First-principles data

crystal	symmetry	theory	remark	effective mass of electrons [m₀]
monoclinic In$_{5}$GaAs$_{2}$P$_{4}$	C2	HSE06 hybrid DFT	-	0.07
rhombohedral ordered Ga$_{0.375}$Al$_{0.625}$Sb	R3m	DFT (PBEsol)	-	0.04
orthorhombic scandium(III) selenide	Pnma	TASK	-	0.53
orthorhombic Ga$_{5}$AlP$_{4}$Sb$_{2}$	Pmm2	DFT (PBEsol)	doubtful	0.11
LuInV2O8	I-4m2	DFT (PBEsol)	-	1.83
triclinic ordered Cs$_{0.5}$K$_{0.5}$SbS$_{0.5}$TeSe$_{0.5}$	P1	DFT (PBEsol)	-	0.66
Sr2ZrPbO6	R3	WC	-	0.50
MgZr2O5	Cmcm	r2SCAN meta-GGA	-	1.58
orthorhombic Ra$_{3}$SrO$_{4}$	Cmmm	TASK	-	0.51
orthorhombic ordered AcLuTe$_{0.5}$S$_{2.5}$	Amm2	r2SCAN meta-GGA	-	0.46
rhombohedral ordered Mg$_{0.5}$Zn$_{0.5}$Se	R3m	vdW-DF3-opt1	-	0.12
orthorhombic BeSiAs$_{2}$	Pna2$_{1}$	TASK	-	0.34
rhombohedral ordered Cd$_{0.75}$Mg$_{0.25}$S$_{0.5}$Se$_{0.5}$	R3m	r2SCAN meta-GGA	-	0.16
Pb4S3Se	I4/mmm	TASK	-	0.21
tetragonal CaNbNO$_{2}$	P4mm	rSCAN	doubtful	0.68
orthorhombic SrPb$_{4}$Se$_{2}$S$_{3}$	Immm	r2SCAN meta-GGA	doubtful	0.43